Relaxed structures from a DFT study of these cases, among others:
- the reaction ZrH3* + F* + H2(g) → ZrH4* + HF(g) at the added Zr atom (originally bonded to 6 F) on β-ZrF4(100) with one added ZrF4 unit
- the reaction ZrH4* → ZrH4(g) at the added Zr atom (originally bonded to 6 F) on β-ZrF4(100) with one added ZrF4 unit
- the reaction Zr* + 4 F* → ZrF4(g) at the added Zr atom (originally bonded to 6 F) on β-ZrF4(100) with one added ZrF4 unit
- the reaction Zr* + 4 F* + 4 H2(g) → ZrH4(g) + 4 HF(g) at the added Zr atom (originally bonded to 6 F) on β-ZrF4(100) with one added ZrF4 unit
- the etch reaction ZrF4(s) + 4 H2(g) → ZrH4(g) + 4 HF(g) of bulk ZrF4 (C2/c)
- the reaction ZrH3* + F* + SiH4(g) → ZrH4* + SiH3F(g) at the added Zr atom (originally bonded to 6 F) on β-ZrF4(100) with one added ZrF4 unit
- the reaction Zr* + 4 F* + 4 SiH4(g) → ZrH4(g) + 4 SiH3F(g) at the added Zr atom (originally bonded to 6 F) on β-ZrF4(100) with one added ZrF4 unit
- the added Zr atom (originally bonded to 6 F) carrying 3 H (the surface has 3 F fewer) on β-ZrF4(100) with one added ZrF4 unit

They can include metastable forms and reference structures, such as a clean host or a free molecule. Learned potentials proposed many of the starting structures, and made any amorphous part.

A slab (F128H4Zr33), relaxed in r2SCAN+rVV10 with the first 54 atoms held:
165
Lattice="12.5928 0 0 3.1541 12.1914 0 0 0 35" pbc="T T F"
F 8.293 0.229 6.013
F 3.203 1.425 6
F 3.574 6.325 6.014
F 11.076 7.521 6
F 10.513 4.226 6.604
F 6.764 6.041 6.618
F 5.794 10.322 6.604
F 14.638 12.137 6.617
F 1.495 4.386 6.896
F 9.369 10.482 6.896
F 5.878 0.895 7.079
F 13.751 6.991 7.079
F 4.005 3.724 7.285
F 11.879 9.819 7.285
Zr 4.113 1.719 7.613
Zr 2.83 5.574 7.57
Zr 11.987 7.815 7.613
Zr 10.704 11.67 7.57
F 10.845 2.102 8.087
F 6.126 8.197 8.088
F 8.74 5.354 8.188
F 4.021 11.45 8.188
F 11.486 5.972 8.32
F 6.767 12.068 8.32
F 4.787 5.819 8.4
F 12.66 11.915 8.4
Zr 11.532 0.152 8.48
Zr 10.416 4.125 8.471
Zr 6.812 6.248 8.48
Zr 5.697 10.221 8.471
F 7.436 0.999 9.049
F 2.662 2.151 9
F 2.717 7.094 9.049
F 10.536 8.247 9.001
F 0.376 1.393 9.327
F 5.309 2.244 9.284
F 8.855 3.015 9.265
F 12.305 3.808 9.312
F 6.688 4.335 9.289
F 8.249 7.488 9.327
F 13.182 8.34 9.285
F 4.135 9.111 9.265
F 7.586 9.904 9.312
F 14.561 10.431 9.289
F 2.225 4.56 9.396
F 10.1 10.656 9.396
F 10.72 0.757 10.428
Zr 7.088 2.545 10.386
Zr 1.327 2.974 10.4
F 10.132 5.055 10.414
F 6.001 6.853 10.428
Zr 2.369 8.641 10.386
Zr 9.201 9.069 10.4
F 5.413 11.15 10.414
F 1.826 1.185 11.446
F 14.046 7.044 11.419
F 9.721 7.291 11.414
F 6.225 0.983 11.481
F 8.654 1.634 11.48
F 3.067 3.332 11.529
F 5.604 3.501 11.543
F 8.031 4.026 11.482
F 13.378 4.657 11.512
F 3.902 7.74 11.511
F 7.556 8.566 11.547
F 10.99 9.433 11.474
F 3.3 10.152 11.485
F 8.691 10.764 11.521
F 12.289 2.46 11.567
F 13.487 9.544 11.558
Zr 9.374 5.402 12.341
F 7.478 6.171 12.3
Zr 4.671 11.492 12.348
F 12.225 0.102 12.388
Zr 10.607 1.471 12.369
F 10.299 3.491 12.383
Zr 5.898 7.564 12.37
F 5.56 9.592 12.388
F 12.984 11.776 12.74
F 5.081 5.707 12.796
F 11.393 5.681 12.803
F 6.667 11.813 12.76
Zr 13.408 5.968 13.117
F 10.592 11.312 13.083
F 4.634 1.79 13.179
Zr 4.324 3.81 13.189
F 2.684 5.152 13.157
Zr 12.154 9.917 13.151
Zr 8.687 12.071 13.192
F 12.481 7.87 13.251
F 9.327 6.803 13.861
F 2.215 7.379 13.861
F 8.314 10.164 13.941
F 1.516 0.664 13.987
F 9.282 1.793 13.968
F 6.276 3.636 14.043
F 13.106 3.974 13.975
F 8.667 4.349 14.046
F 4.597 7.939 14.039
F 7.065 7.956 14.015
F 10.513 9.016 13.998
F 14.097 9.766 14.029
F 6.891 1.208 14.097
F 11.797 1.867 14.098
F 2.71 2.813 14.119
F 3.947 10.432 14.102
F 4.204 4.567 15.11
F 12.883 6.113 15.118
Zr 3.048 8.808 15.064
F 12.09 10.823 15.113
F 4.8 0.215 15.167
Zr 0.985 2.318 15.15
Zr 7.856 2.756 15.154
Zr 8.828 8.42 15.175
F 10.696 7.374 15.78
F 9.715 10.342 15.91
F 9.659 3.129 16.139
F 7.968 6.737 16.053
F 3.417 6.983 16.144
F 13.904 8.229 16.1
F 12.726 0.654 16.18
F 8.295 0.927 16.242
F 6.082 2.278 16.247
F 7.223 9.332 16.158
F 2.58 1.462 16.341
F 1.889 3.975 16.254
F 15.032 10.368 16.41
F 12.212 3.045 16.536
F 7.482 4.254 16.521
F 4.61 9.154 16.472
Zr 12.323 7.133 16.899
Zr 11.155 11.194 16.965
Zr 4.542 1.213 17.077
Zr 3.396 5.155 17.068
F 5.405 5.586 17.146
H 9.244 8.52 17.065
F 11.988 9.236 17.066
F 11.42 5.335 17.271
F 4.077 3.222 17.399
F 6.889 11.514 17.387
F 6.322 0.096 17.514
F 13.983 6.154 17.585
F 13.079 11.647 17.664
Zr 6.034 9.719 17.87
F 4.516 11.281 17.946
Zr 15.153 11.791 17.861
Zr 10.713 3.377 18.014
Zr 7.426 5.838 17.961
H 9.234 6.792 18.038
F 6.399 7.684 17.956
F 9.122 4.639 18.415
F 11.863 1.478 18.501
H 11.234 7.509 18.478
F 9.423 2.07 18.575
F 10.487 10.281 18.674
F 3.427 5.328 18.936
F 7.859 9.64 18.906
F 4.433 1.222 18.957
Zr 9.463 8.306 19.077
F 6.616 4.898 19.381
F 5.229 9.403 19.547
F 14.971 10.845 19.477
F 11.611 3.934 19.581
H 8.023 7.088 19.578
F 10.345 8.107 20.739

A slab (F128H4Zr33), relaxed in r2SCAN+rVV10 with the first 54 atoms held:
165
Lattice="12.5928 0 0 3.1541 12.1914 0 0 0 35" pbc="T T F"
F 8.293 0.229 6.013
F 3.203 1.425 6
F 3.574 6.325 6.014
F 11.076 7.521 6
F 10.513 4.226 6.604
F 6.764 6.041 6.618
F 5.794 10.322 6.604
F 14.638 12.137 6.617
F 1.495 4.386 6.896
F 9.369 10.482 6.896
F 5.878 0.895 7.079
F 13.751 6.991 7.079
F 4.005 3.724 7.285
F 11.879 9.819 7.285
Zr 4.113 1.719 7.613
Zr 2.83 5.574 7.57
Zr 11.987 7.815 7.613
Zr 10.704 11.67 7.57
F 10.845 2.102 8.087
F 6.126 8.197 8.088
F 8.74 5.354 8.188
F 4.021 11.45 8.188
F 11.486 5.972 8.32
F 6.767 12.068 8.32
F 4.787 5.819 8.4
F 12.66 11.915 8.4
Zr 11.532 0.152 8.48
Zr 10.416 4.125 8.471
Zr 6.812 6.248 8.48
Zr 5.697 10.221 8.471
F 7.436 0.999 9.049
F 2.662 2.151 9
F 2.717 7.094 9.049
F 10.536 8.247 9.001
F 0.376 1.393 9.327
F 5.309 2.244 9.284
F 8.855 3.015 9.265
F 12.305 3.808 9.312
F 6.688 4.335 9.289
F 8.249 7.488 9.327
F 13.182 8.34 9.285
F 4.135 9.111 9.265
F 7.586 9.904 9.312
F 14.561 10.431 9.289
F 2.225 4.56 9.396
F 10.1 10.656 9.396
F 10.72 0.757 10.428
Zr 7.088 2.545 10.386
Zr 1.327 2.974 10.4
F 10.132 5.055 10.414
F 6.001 6.853 10.428
Zr 2.369 8.641 10.386
Zr 9.201 9.069 10.4
F 5.413 11.15 10.414
F 1.825 1.185 11.446
F 14.042 7.047 11.423
F 9.722 7.294 11.419
F 6.225 0.98 11.478
F 8.653 1.635 11.482
F 3.067 3.331 11.531
F 5.607 3.501 11.545
F 8.031 4.028 11.48
F 13.378 4.656 11.515
F 3.901 7.739 11.51
F 7.553 8.566 11.542
F 10.999 9.443 11.458
F 3.3 10.151 11.485
F 8.697 10.758 11.53
F 12.289 2.459 11.567
F 13.487 9.544 11.557
Zr 9.374 5.399 12.341
F 7.477 6.173 12.304
Zr 4.671 11.491 12.349
F 12.225 0.1 12.39
Zr 10.609 1.469 12.37
F 10.3 3.49 12.383
Zr 5.896 7.564 12.368
F 5.559 9.592 12.385
F 12.982 11.775 12.746
F 5.08 5.708 12.79
F 11.393 5.682 12.805
F 6.668 11.816 12.754
Zr 13.408 5.968 13.124
Zr 12.151 9.912 13.147
F 10.594 11.319 13.098
F 4.633 1.792 13.173
Zr 4.325 3.812 13.191
F 2.684 5.15 13.155
Zr 8.686 12.075 13.193
F 12.48 7.873 13.265
F 9.322 6.789 13.868
F 2.22 7.379 13.856
F 10.472 9.014 13.935
F 1.522 0.667 13.986
F 9.285 1.79 13.969
F 13.112 3.969 13.974
F 8.666 4.339 14.043
F 4.599 7.937 14.04
F 7.07 7.976 14.006
F 14.111 9.772 14.014
F 8.295 10.177 13.954
F 6.889 1.222 14.088
F 11.801 1.865 14.098
F 2.721 2.816 14.132
F 6.27 3.639 14.053
F 3.955 10.435 14.105
F 4.202 4.588 15.108
F 12.891 6.107 15.122
Zr 3.045 8.81 15.063
F 12.095 10.764 15.127
F 4.805 0.229 15.168
Zr 0.99 2.316 15.152
Zr 7.859 2.751 15.153
Zr 8.829 8.419 15.162
F 10.731 7.424 15.735
F 9.731 10.331 15.893
F 7.946 6.752 16.031
F 9.654 3.118 16.145
F 13.883 8.237 16.075
F 12.729 0.65 16.18
F 8.297 0.904 16.225
F 3.403 6.996 16.151
F 7.248 9.327 16.184
F 2.582 1.466 16.348
F 6.1 2.282 16.26
F 1.891 3.979 16.261
F 15.039 10.359 16.422
F 12.215 3.04 16.531
F 7.489 4.273 16.51
F 4.629 9.152 16.464
Zr 12.314 7.135 16.91
Zr 11.156 11.177 16.975
Zr 4.548 1.217 17.081
Zr 3.398 5.163 17.066
F 5.406 5.625 17.137
H 9.306 8.546 17.082
F 12.015 9.233 17.143
F 11.41 5.33 17.224
F 4.091 3.231 17.388
F 6.887 11.518 17.385
F 6.322 0.094 17.506
F 13.978 6.164 17.591
F 13.08 11.656 17.665
H 9.161 6.84 17.875
Zr 6.033 9.72 17.878
F 4.52 11.288 17.95
Zr 15.155 11.792 17.863
Zr 10.723 3.384 18.01
Zr 7.427 5.812 17.964
F 6.462 7.688 17.997
F 9.157 4.672 18.409
F 11.86 1.482 18.5
H 11.169 7.446 18.476
F 9.423 2.096 18.589
F 10.419 10.265 18.643
F 3.433 5.328 18.933
F 4.432 1.227 18.96
Zr 9.402 8.28 19.02
F 7.82 9.674 18.967
F 6.614 4.729 19.281
F 5.162 9.364 19.514
F 14.974 10.865 19.49
F 11.649 3.953 19.556
F 8.076 6.943 19.798
H 10.693 8.232 20.326

A slab (F128H4Zr33), relaxed in r2SCAN+rVV10 with the first 54 atoms held:
165
Lattice="12.5928 0 0 3.1541 12.1914 0 0 0 35" pbc="T T F"
F 8.293 0.229 6.013
F 3.203 1.425 6
F 3.574 6.325 6.014
F 11.076 7.521 6
F 10.513 4.226 6.604
F 6.764 6.041 6.618
F 5.794 10.322 6.604
F 14.638 12.137 6.617
F 1.495 4.386 6.896
F 9.369 10.482 6.896
F 5.878 0.895 7.079
F 13.751 6.991 7.079
F 4.005 3.724 7.285
F 11.879 9.819 7.285
Zr 4.113 1.719 7.613
Zr 2.83 5.574 7.57
Zr 11.987 7.815 7.613
Zr 10.704 11.67 7.57
F 10.845 2.102 8.087
F 6.126 8.197 8.088
F 8.74 5.354 8.188
F 4.021 11.45 8.188
F 11.486 5.972 8.32
F 6.767 12.068 8.32
F 4.787 5.819 8.4
F 12.66 11.915 8.4
Zr 11.532 0.152 8.48
Zr 10.416 4.125 8.471
Zr 6.812 6.248 8.48
Zr 5.697 10.221 8.471
F 7.436 0.999 9.049
F 2.662 2.151 9
F 2.717 7.094 9.049
F 10.536 8.247 9.001
F 0.376 1.393 9.327
F 5.309 2.244 9.284
F 8.855 3.015 9.265
F 12.305 3.808 9.312
F 6.688 4.335 9.289
F 8.249 7.488 9.327
F 13.182 8.34 9.285
F 4.135 9.111 9.265
F 7.586 9.904 9.312
F 14.561 10.431 9.289
F 2.225 4.56 9.396
F 10.1 10.656 9.396
F 10.72 0.757 10.428
Zr 7.088 2.545 10.386
Zr 1.327 2.974 10.4
F 10.132 5.055 10.414
F 6.001 6.853 10.428
Zr 2.369 8.641 10.386
Zr 9.201 9.069 10.4
F 5.413 11.15 10.414
F 1.826 1.184 11.447
F 14.045 7.043 11.421
F 9.721 7.294 11.422
F 6.224 0.984 11.483
F 8.654 1.633 11.481
F 3.069 3.33 11.528
F 5.605 3.5 11.544
F 8.031 4.025 11.481
F 13.381 4.653 11.518
F 3.9 7.738 11.51
F 7.552 8.568 11.539
F 10.994 9.439 11.465
F 3.3 10.151 11.485
F 8.696 10.765 11.523
F 12.29 2.458 11.568
F 13.487 9.544 11.555
Zr 9.376 5.402 12.343
F 7.481 6.173 12.299
Zr 4.672 11.491 12.35
F 12.226 0.101 12.391
Zr 10.609 1.469 12.369
F 10.301 3.489 12.382
Zr 5.895 7.563 12.365
F 5.559 9.592 12.386
F 12.984 11.774 12.746
F 5.082 5.706 12.795
F 11.395 5.68 12.797
F 6.668 11.814 12.761
Zr 13.408 5.969 13.123
Zr 12.151 9.912 13.148
F 10.595 11.316 13.094
F 4.632 1.79 13.187
Zr 4.325 3.81 13.189
F 2.685 5.151 13.156
F 12.478 7.87 13.249
Zr 8.688 12.073 13.195
F 9.335 6.786 13.879
F 2.212 7.376 13.862
F 8.314 10.172 13.938
F 1.52 0.662 13.991
F 9.289 1.79 13.969
F 6.274 3.638 14.047
F 13.107 3.982 13.99
F 8.668 4.341 14.042
F 4.598 7.939 14.038
F 7.07 7.962 13.996
F 10.495 9.01 13.97
F 14.101 9.762 14.019
F 6.893 1.218 14.092
F 11.806 1.866 14.102
F 2.706 2.814 14.118
F 3.952 10.432 14.104
F 4.199 4.562 15.109
F 12.858 6.129 15.121
Zr 3.048 8.808 15.065
F 12.094 10.789 15.124
F 4.817 0.214 15.182
Zr 0.99 2.315 15.156
Zr 7.862 2.754 15.151
Zr 8.812 8.423 15.169
F 10.69 7.435 15.807
F 9.73 10.327 15.909
F 7.926 6.746 16.034
F 9.66 3.123 16.141
F 3.403 6.969 16.128
F 13.901 8.232 16.098
F 7.188 9.366 16.098
F 12.751 0.653 16.194
F 8.305 0.91 16.224
F 2.604 1.454 16.345
F 6.099 2.287 16.259
F 1.89 3.968 16.266
F 15.019 10.384 16.395
F 12.211 3.042 16.54
F 7.495 4.271 16.506
F 4.583 9.137 16.49
Zr 12.321 7.141 16.913
Zr 11.163 11.184 16.969
Zr 4.563 1.221 17.091
Zr 3.399 5.156 17.066
F 5.407 5.595 17.115
H 9.157 8.552 17.074
F 12.028 9.248 17.128
F 11.416 5.345 17.266
F 4.085 3.23 17.404
F 6.348 0.104 17.519
F 6.944 11.511 17.451
F 13.978 6.157 17.593
F 13.08 11.655 17.682
H 9.185 6.813 17.941
F 6.374 7.685 17.928
Zr 6.074 9.716 17.856
Zr 15.163 11.781 17.863
Zr 10.712 3.38 18.015
Zr 7.411 5.822 17.957
F 4.524 11.253 17.955
F 9.138 4.659 18.414
F 11.852 1.466 18.503
H 11.177 7.513 18.473
F 9.416 2.084 18.582
F 10.401 10.235 18.634
H 7.889 9.565 18.708
F 3.451 5.366 18.93
F 4.474 1.252 18.97
Zr 9.388 8.304 19.063
F 6.605 4.723 19.263
F 14.983 10.816 19.47
F 11.633 3.927 19.572
F 5.527 9.525 19.65
F 7.923 7.04 19.735
F 10.311 8.332 20.721

A slab (F128H4Zr33), relaxed in r2SCAN+rVV10 with the first 54 atoms held:
165
Lattice="12.5928 0 0 3.1541 12.1914 0 0 0 35" pbc="T T F"
F 8.293 0.229 6.013
F 3.203 1.425 6
F 3.574 6.325 6.014
F 11.076 7.521 6
F 10.513 4.226 6.604
F 6.764 6.041 6.618
F 5.794 10.322 6.604
F 14.638 12.137 6.617
F 1.495 4.386 6.896
F 9.369 10.482 6.896
F 5.878 0.895 7.079
F 13.751 6.991 7.079
F 4.005 3.724 7.285
F 11.879 9.819 7.285
Zr 4.113 1.719 7.613
Zr 2.83 5.574 7.57
Zr 11.987 7.815 7.613
Zr 10.704 11.67 7.57
F 10.845 2.102 8.087
F 6.126 8.197 8.088
F 8.74 5.354 8.188
F 4.021 11.45 8.188
F 11.486 5.972 8.32
F 6.767 12.068 8.32
F 4.787 5.819 8.4
F 12.66 11.915 8.4
Zr 11.532 0.152 8.48
Zr 10.416 4.125 8.471
Zr 6.812 6.248 8.48
Zr 5.697 10.221 8.471
F 7.436 0.999 9.049
F 2.662 2.151 9
F 2.717 7.094 9.049
F 10.536 8.247 9.001
F 0.376 1.393 9.327
F 5.309 2.244 9.284
F 8.855 3.015 9.265
F 12.305 3.808 9.312
F 6.688 4.335 9.289
F 8.249 7.488 9.327
F 13.182 8.34 9.285
F 4.135 9.111 9.265
F 7.586 9.904 9.312
F 14.561 10.431 9.289
F 2.225 4.56 9.396
F 10.1 10.656 9.396
F 10.72 0.757 10.428
Zr 7.088 2.545 10.386
Zr 1.327 2.974 10.4
F 10.132 5.055 10.414
F 6.001 6.853 10.428
Zr 2.369 8.641 10.386
Zr 9.201 9.069 10.4
F 5.413 11.15 10.414
F 1.816 1.183 11.44
F 14.05 7.05 11.437
F 9.729 7.296 11.422
F 11.01 9.459 11.444
F 6.22 0.982 11.476
F 8.654 1.625 11.474
F 3.062 3.323 11.531
F 5.6 3.505 11.541
F 8.032 4.017 11.485
F 13.369 4.662 11.505
F 3.901 7.741 11.516
F 3.304 10.15 11.483
F 8.708 10.767 11.517
F 12.287 2.46 11.567
F 7.559 8.566 11.557
F 13.493 9.538 11.565
Zr 9.374 5.402 12.344
F 7.48 6.169 12.281
Zr 4.67 11.489 12.346
F 12.222 0.096 12.391
Zr 10.603 1.466 12.366
F 10.301 3.491 12.387
Zr 5.898 7.562 12.37
F 5.564 9.589 12.395
F 6.665 11.835 12.718
F 5.078 5.712 12.788
F 11.395 5.685 12.821
F 12.983 11.77 12.773
F 2.684 5.152 13.123
Zr 13.411 5.966 13.115
F 10.591 11.311 13.134
F 4.623 1.797 13.171
Zr 4.32 3.815 13.187
Zr 12.152 9.906 13.165
Zr 8.678 12.068 13.19
F 12.493 7.868 13.288
F 10.428 8.971 13.831
F 9.313 6.772 13.879
F 2.212 7.345 13.931
F 8.205 10.15 13.878
F 1.525 0.672 13.973
F 6.874 1.245 14.04
F 9.274 1.794 13.952
F 6.251 3.674 14.042
F 13.11 3.973 13.969
F 8.646 4.342 14.036
F 4.587 7.933 14.049
F 7.053 7.901 14.04
F 14.159 9.748 13.992
F 11.793 1.863 14.094
F 2.724 2.829 14.148
F 3.978 10.433 14.118
Zr 0.978 2.305 15.14
Zr 7.831 2.746 15.127
F 4.173 4.641 15.108
F 12.937 6.105 15.138
Zr 8.835 8.481 15.116
Zr 3.053 8.817 15.079
F 4.781 0.217 15.152
F 12.135 10.586 15.164
F 10.759 7.458 15.723
F 9.73 10.431 15.674
F 9.643 3.132 16.103
F 8.096 6.752 16.102
F 13.777 8.299 16.143
F 12.733 0.635 16.166
F 8.246 0.964 16.192
F 6.014 2.308 16.176
F 3.368 7.03 16.225
F 7.227 9.316 16.157
F 2.556 1.452 16.34
F 1.862 3.967 16.264
F 15.071 10.331 16.427
F 12.204 3.001 16.525
F 7.447 4.24 16.529
F 4.649 9.153 16.472
Zr 12.323 7.065 16.889
F 11.401 5.281 17.047
H 9.205 8.527 16.998
Zr 11.081 11.226 17.003
Zr 4.517 1.223 17.07
Zr 3.355 5.153 17.066
F 5.394 5.552 17.194
F 11.68 9.14 17.34
F 4.055 3.236 17.377
F 6.927 11.5 17.395
F 13.129 11.687 17.482
F 6.314 0.241 17.559
F 13.977 6.116 17.6
H 9.655 10.299 17.782
Zr 15.141 11.796 17.847
Zr 7.396 5.859 17.872
Zr 6.06 9.713 17.897
Zr 10.681 3.413 17.955
F 6.365 7.664 17.997
F 4.518 11.283 17.954
F 9.21 4.886 18.226
F 11.72 1.488 18.475
F 9.285 2.283 18.614
H 8.706 7.196 18.712
F 11.327 7.258 18.711
F 4.323 1.26 18.946
F 3.417 5.3 18.936
Zr 9.877 8.832 18.863
F 7.882 9.564 18.909
H 11.161 10.767 18.893
F 11.649 4.042 19.453
F 14.911 10.849 19.457
F 6.841 5.25 19.561
F 5.233 9.423 19.566
F 9.827 8.97 20.749

A slab (F128H4Zr33), relaxed in r2SCAN+rVV10 with the first 54 atoms held:
165
Lattice="12.5928 0 0 3.1541 12.1914 0 0 0 35" pbc="T T F"
F 8.293 0.229 6.013
F 3.203 1.425 6
F 3.574 6.325 6.014
F 11.076 7.521 6
F 10.513 4.226 6.604
F 6.764 6.041 6.618
F 5.794 10.322 6.604
F 14.638 12.137 6.617
F 1.495 4.386 6.896
F 9.369 10.482 6.896
F 5.878 0.895 7.079
F 13.751 6.991 7.079
F 4.005 3.724 7.285
F 11.879 9.819 7.285
Zr 4.113 1.719 7.613
Zr 2.83 5.574 7.57
Zr 11.987 7.815 7.613
Zr 10.704 11.67 7.57
F 10.845 2.102 8.087
F 6.126 8.197 8.088
F 8.74 5.354 8.188
F 4.021 11.45 8.188
F 11.486 5.972 8.32
F 6.767 12.068 8.32
F 4.787 5.819 8.4
F 12.66 11.915 8.4
Zr 11.532 0.152 8.48
Zr 10.416 4.125 8.471
Zr 6.812 6.248 8.48
Zr 5.697 10.221 8.471
F 7.436 0.999 9.049
F 2.662 2.151 9
F 2.717 7.094 9.049
F 10.536 8.247 9.001
F 0.376 1.393 9.327
F 5.309 2.244 9.284
F 8.855 3.015 9.265
F 12.305 3.808 9.312
F 6.688 4.335 9.289
F 8.249 7.488 9.327
F 13.182 8.34 9.285
F 4.135 9.111 9.265
F 7.586 9.904 9.312
F 14.561 10.431 9.289
F 2.225 4.56 9.396
F 10.1 10.656 9.396
F 10.72 0.757 10.428
Zr 7.088 2.545 10.386
Zr 1.327 2.974 10.4
F 10.132 5.055 10.414
F 6.001 6.853 10.428
Zr 2.369 8.641 10.386
Zr 9.201 9.069 10.4
F 5.413 11.15 10.414
F 6.23 0.945 11.44
F 1.832 1.19 11.449
F 14.061 7.055 11.446
F 9.708 7.29 11.441
F 8.646 1.645 11.494
F 3.08 3.339 11.503
F 5.624 3.489 11.539
F 8.028 4.054 11.465
F 13.381 4.657 11.521
F 3.909 7.737 11.487
F 10.975 9.445 11.496
F 3.302 10.157 11.458
F 12.287 2.458 11.566
F 7.555 8.557 11.553
F 13.491 9.554 11.57
F 8.691 10.725 11.57
Zr 9.378 5.39 12.346
Zr 4.665 11.486 12.339
F 12.216 0.102 12.379
Zr 10.605 1.465 12.376
F 10.298 3.487 12.375
F 7.484 6.191 12.367
Zr 5.884 7.562 12.361
F 5.558 9.581 12.376
F 5.085 5.691 12.729
F 11.389 5.681 12.788
F 6.671 11.774 12.765
F 12.965 11.777 12.776
F 4.614 1.792 13.093
F 2.689 5.165 13.118
Zr 13.407 5.977 13.143
Zr 4.319 3.823 13.168
F 12.472 7.876 13.228
Zr 12.162 9.904 13.186
F 10.576 11.29 13.173
Zr 8.684 12.095 13.17
F 9.355 6.761 13.936
F 1.53 0.66 13.97
F 6.894 1.274 13.991
F 9.302 1.799 13.992
F 13.122 4.008 13.989
F 8.653 4.321 14.029
F 2.182 7.343 13.963
F 4.563 7.882 13.975
F 10.479 8.959 14.009
F 3.906 10.444 14.024
F 11.818 1.879 14.082
F 2.728 2.82 14.089
F 6.234 3.647 14.06
F 7.071 8.005 14.053
F 14.116 9.765 14.051
F 8.347 10.196 14.107
F 4.819 0.272 15.084
Zr 1.016 2.311 15.117
F 4.186 4.648 15.075
F 12.752 6.185 15.116
Zr 8.811 8.397 15.148
Zr 3.089 8.828 15.109
Zr 7.813 2.741 15.152
F 12.057 10.618 15.167
F 9.679 3.115 16.149
F 10.526 7.517 16.094
F 13.844 8.316 16.134
F 4.867 9.288 16.091
F 12.743 0.68 16.189
F 8.236 0.907 16.201
F 1.908 3.975 16.213
F 8.038 6.743 16.152
F 3.425 7.088 16.231
F 2.561 1.479 16.303
F 6.08 2.221 16.25
F 9.783 9.932 16.305
F 7.468 4.269 16.449
F 12.239 3.072 16.474
F 7.447 9.122 16.51
F 15.247 10.292 16.562
Zr 12.338 7.172 16.968
Zr 4.498 1.131 17.059
Zr 3.407 5.163 17.051
F 11.363 5.312 17.138
F 5.381 5.768 17.104
Zr 11.217 11.201 17.076
F 6.77 11.45 17.103
F 4.095 3.211 17.326
F 13.283 11.782 17.255
F 9.375 12.138 17.406
F 14.016 6.111 17.506
F 11.956 9.175 17.473
Zr 10.756 3.342 17.89
Zr 5.937 9.661 17.947
Zr 15.223 11.837 17.912
Zr 7.352 5.823 17.995
F 4.566 11.422 18.184
F 9.185 4.705 18.265
H 9.054 7.059 18.335
F 6.534 7.674 18.386
F 11.932 1.627 18.501
F 9.457 2.132 18.561
F 4.278 8.954 18.615
H 11.817 6.983 18.811
F 4.298 1.109 18.919
F 3.426 5.234 18.922
F 11.325 11.256 18.94
F 6.526 4.443 19
F 11.298 4.397 19.532
F 6.869 10.157 19.506
F 14.731 11.145 19.581
H 8.084 6.116 19.843
Zr 10.014 6.238 19.803
F 10.247 7.766 20.863
H 9.317 5.158 21.11
